compound	space group	theory	result
orthorhombic CrTiO4	Cmmm	r2SCAN meta-GGA	highest magnetic moment on any atom 1.84 Bohr magnetons; saturation magnetic polarisation J_s 0.39 T; unsigned degree of spin polarisation at E_F 100 %; min(E_non-FM) − E_FM 24 meV per magnetic atom
rhombohedral Al3VO6	R-3	r²SCAN+U	highest magnetic moment on any atom 1.52 Bohr magnetons; saturation magnetic polarisation J_s 0.00 T; min(E_non-FM) − E_FM -2 meV per magnetic atom